1. an isolated pair of neutral Al and Sb atoms, lowest electronic state found, positive if the Sb end is positive: scalar-relativistic r2SCAN (remark: the basis may hold a barely bound electron too tightly) dipole moment at R = 0.4 Å -0.63 D
2. a free-standing (100) film of 6 cation layers cut from monoclinic (P21/c) ZrO2, with 1 × (O added as a peroxide) on each face per 28 Å² cell: PBEsol on r2SCAN+rVV10 geometries (remark: not checked against measurements) surface energy γ (mean of both faces, relative to the crystal and free O2 at 0 K) 1.75 J/m^2, relative energy (references: bulk monoclinic P21/c and free O₂, 0 K) 504.3 meV per cation, peroxide formation energy per added O, referenced to the clean slab and O₂ (negative = exothermic) 0.265 eV, absolute vacuum-level difference between the two surfaces 0.00 eV
3. coincidence interface of Ru(0001) with O-terminated α-quartz SiO2(0001), surface cell ratio 13:4, misorientation 13.9°, ε1 = -0.9% and ε2 = -0.9% in SiO₂: r2SCAN meta-GGA (remark: this method missed its lab check; an idealized interface; the bare oxygen-rich face may have a lower form) work of adhesion (W_adh) 4.32 J/m^2
4. surface reaction WCl₅(ads) + SiH₃(ads) → WCl₄(ads) + SiH₃Cl(ads) on Si-terminated tetragonal WSi₂(112): harmonic transition-state theory on optB88-vdW//rev-vdW-DF2 (remark: the same calculation in rev-vdW-DF2 missed its lab check on barriers; the saddle is mainly another motion than the bond's breaking; a reactant or product has no intact minimum; further bonds break past the saddle) log10 of the site-normalized forward rate constant in s⁻¹ at unit coverages, 200 °C 5.9, log10 of the site-normalized forward rate constant in s⁻¹ at unit coverages, 300 °C 6.8, log10 of the site-normalized forward rate constant in s⁻¹ at unit coverages, 400 °C 7.4
5. amorphous HfO₂ sandwiched between TiN(001) electrodes with 5.2 additional O atoms/nm², N atom (bonded to 6 Ti at 2.10 to 2.12 Å; 4.3 Å into the electrode from the electrode's outer plane) in a stack: r2SCAN ΔSCF (remark: atoms' shifts narrowly missed their lab check; one small model of the interface; the stack has a lower, rebuilt form) nitrogen 1s photoelectron binding energy Eb below the Fermi level, calibrated to one experimental reference line 397.28 eV, N 1s CLS vs. mean BE inside the electrode -0.01 eV
6. clean (110) facet of W, reaction MoOCl4 → MoOCl3* + Cl* at a full inhibitor layer of (dimethylamino)trimethylsilane (bound by SiMe3(NMe2) → SiC5H14N* + ½ H2; 2.0 per nm²), less one molecule per cell,, in-plane cell area 1.48 nm²: r2SCAN+rVV10 reacting Mo-Cl distance at the transition state 2.95 Å, reacting Cl-W distance at the transition state 2.48 Å
7. monoclinic HfO₂ in P2₁/c, No. 14, strontium substitutional on hafnium, net charge -2 e: r2SCAN meta-GGA partial charge q from Bader analysis of one O atom 2.3 Å away from the defect center, the lower in signed value of 2 types there -1.34 e, average Bader charge of 2 O atoms 2.3 Å from the defect center (higher-valued of 2 types at that distance) -1.28 e, mean Bader charge on the 2 O atoms in the lower-valued of 2 groups at 2.4 Å from the defect centre -1.34 e, Bader charge on a single O atom at 2.4 Å from the defect centre, the higher of 2 distinct values there -1.28 e, Bader partial charge q on one oxygen atom lying 2.5 Å from the defect center -1.35 e, Bader partial charge q on one hafnium atom lying 3.3 Å from the defect center 2.62 e
8. clean (10-10) surface of AlN, Cl atom (bonded to Al of the surface) of reacted BCl3 (split into BCl2 (on Al and N) and Cl (on Al)), adsorbed at a surface density of 1.08 × 10¹⁴ per cm²: PBEsol ΔSCF on r2SCAN+rVV10 geometries (remark: not checked against measurements; other products may be lower) ΔBE(Cl 2p3/2) vs. Cl bonded to B in BCl₃(g) -3.84 eV
9. GaN, lithium interstitial, chemical potentials referenced to the elemental phases: r2SCAN with HSE06 band edges (remark: a lower state may be missing; not checked against measurements) midgap formation energy 0.25 eV, defect charge state q (EF at midgap) 1 e
10. CaHgSn in P6₃mc, No. 186, DFT-r2SCAN optimised crystal structure: r2SCAN + Boltzmann transport with a constant mean free path (remark: not checked against measurements) three-axis average of the transverse orbital MR at a field-mean free path product of 100 T nm 5.7 %, three-axis average of the transverse orbital MR at a field-mean free path product of 1000 T nm 180 %, longitudinal orbital magnetoresistance Δρ/ρ at Bℓ = 100 T nm, averaged over three axes 2.0 %, longitudinal orbital magnetoresistance Δρ/ρ at Bℓ = 1000 T nm, averaged over three axes 19 %
11. amorphous InGaZnO4 of low density (4.75 g/cm³), O atom (bonded to 4 Zn at 1.84 to 2.08 Å), defect-free, quenched sample 3: r2SCAN with semicore states (remark: such values missed their lab check; a learned potential made the glass) C_Q (e²qQ/h) of ¹⁷O 2.38 MHz
12. silicon dangling bond with three oxygen back bonds near the interface between SiO₂ and the polar surfaces of 4H-SiC, 4.6 Å into the amorphous SiO2 from interface 1, the Si face, (0001), of 4H-SiC against SiO2, total charge 0, reaction: Si• + HF → Si-F + H: HSE06 hybrid DFT (remark: one path at one site in one model; the released atom ends up bonded, not free; an end point may not be fully relaxed; the reactants have a lower arrangement; not checked against measurements) EFS − EIS -3.12 eV
13. an isolated pair of neutral K and Re atoms, lowest electronic state found, spin-unrestricted: scalar-relativistic r2SCAN net number of unpaired spins at a separation of 2.8 Å 4
14. pair of neutral H and Zn atoms in vacuum, lowest potential curve found, separated-atom asymptote set to zero: scalar-relativistic MP2 (remark: not checked against measurements) interaction potential at an internuclear distance of 1.2 Å 0.477 eV, interaction potential at an internuclear distance of 1.3 Å -0.267 eV, interaction potential at an internuclear distance of 1.4 Å -0.654 eV
15. amorphous SiO2 with 4.1 OH per nm², band of the bend of CH bonded to two C and Hf (mixed with the C-C stretch of CH bonded to two C and Hf; the highest in wavenumber of 5 such; 2 modes per cell) at the reacting site before the step O-H* + O-Hf(C5H5)(NMe2)2* → (O)2Hf(C5H5)(NMe2)* + HNMe2 (earlier: HfCp(NMe2)3 binds at O-H and loses NMe2 as HNMe2), 1.5 nm² cell: r2SCAN+rVV10 (remark: not checked against measurements; one small patch, and a learned potential made the glass) IR intensity per cell with the field normal to the surface 2.1 km/mol
16. a-Al₂O₃/a-InGaZnO₄ interface with a nearby oxygen vacancy, 0.6 Å into the amorphous Al2O3 from interface 1, total charge 0, reaction: the O vacancy + H2 → 2 H on its cations: r2SCAN meta-GGA (remark: one path at one site in one model; may include a change elsewhere in the stack; its electrons have left the vacancy; not checked against measurements) energy of the transition state relative to the final state 0.92 eV
17. gaseous AlF3(OMe2), name: (dimethyl ether)trifluoroaluminium: binary-encounter-Bethe (BEB) theory on Hartree-Fock orbitals with an ωB97M-V threshold (remark: not checked against measurements) electron-impact TICS at 200 eV 9.81 Å², electron-impact TICS at 500 eV 6.27 Å², electron-impact TICS at 1000 eV 3.94 Å²
18. a free-standing (001) film of 6 cation layers cut from monoclinic (P21/c) HfO2, 2×1 cell, bare, doped with 1 Si for Hf per 53 Å² cell, dopants in the outermost cation layer: PBEsol on r2SCAN+rVV10 geometries (remark: the same calculation in r2SCAN+rVV10 missed its lab check; includes a lasting rearrangement of the host) E_seg (vs. middle of the slab, negative = favorable) -1.922 eV per Si
19. a-In–Ga–Zn–O with cation ratio In:Ga:Zn = 5:1:3, O atom (bonded to 3 In and 1 Ga; to 2 In and 1 Ga without the defect; 2.70 Å from the defect) at an O vacancy (charge +2; the missing O was bonded to 3 In and 1 Ga; nearest metals In at 2.3 Å, In at 2.3 Å, Ga at 2.5 Å, In at 2.6 Å and In at 3.4 Å): r2SCAN meta-GGA (remark: such values missed their lab check; a learned potential made the glass) C_Q (e²qQ/h) of ¹⁷O 3.22 MHz, asymmetry parameter of the nuclear quadrupole interaction 0.73
20. hydroxylated hexagonal La₂O₃(0001) (10.0 OH nm⁻²), reaction O-H* + MoO2Cl2 → O-MoO2Cl* + HCl (first ligand exchange), in-plane supercell area 1.20 nm²: r2SCAN+rVV10 (remark: the saddle covers only a later part of the step; the saddle may be that of another motion) d(H–Cl) at the TS (bond formed) 1.29 Å, d(Mo–O) at the TS (bond formed) 1.76 Å, R(O-H) in the transition-state geometry, bond broken 3.07 Å, R(Mo-Cl) in the transition-state geometry, bond broken 4.92 Å, lower bound on the imaginary mode frequency at the first-order saddle point 144 1/cm
21. gas-phase reaction SiBr3 → SiBr2 + Br: a collision-limit estimate on r2SCAN-D4//PBE0-D3(BJ) (remark: not checked against measurements) upper-limit estimate of log10(k∞ / s⁻¹) at T = 200 °C -10.1, upper-limit estimate of log10(k∞ / s⁻¹) at T = 300 °C -5.5, upper-limit estimate of log10(k∞ / s⁻¹) at T = 400 °C -2.3
22. w-Al₀.₆₇Sc₀.₃₃N:(Hf,C) with Hf substituting 2.08% of cations and C substituting 2.08% of anions, σ = 0, single SQS configuration, Al₃₁Sc₁₆HfCN₄₇: HSE06 hybrid DFT (remark: the same calculation in r2SCAN+rVV10 missed its lab check) ε∞ (E ⊥ c) 4.86, ε∞ parallel to c 5.11
23. gas-phase reaction Hf(NEt2)4 + NH3 → Hf(NH2)(NEt2)3 + HNEt2: transition-state theory on ωB97M-V//PBE0-D3(BJ) (remark: not checked against measurements; the barrier from the reactants' complex may be much higher) log10(k_obs/s⁻¹) under pseudo-first-order conditions, 100 Pa co-reactant, 200 °C -0.5, log10(k_obs/s⁻¹) under pseudo-first-order conditions, 100 Pa co-reactant, 300 °C -0.1, log10(k_obs/s⁻¹) under pseudo-first-order conditions, 100 Pa co-reactant, 400 °C 0.3
24. SiI₃OC(CH₃)(CHC(CH₃)(O)) adsorbed at the Co/Si-terminated (100) face of CoSi: detailed balance with unit sticking on r2SCAN+rVV10//rev-vdW-DF2 (remark: the same calculation in rev-vdW-DF2 missed its lab check on binding energies; a lower, chelated state may have been missed; the slab's lower magnetic state isn't used) log10(k_des/s⁻¹) at 200 °C -11.7, log10(k_des/s⁻¹) at 300 °C -6.1, log10(k_des/s⁻¹) at 400 °C -2.3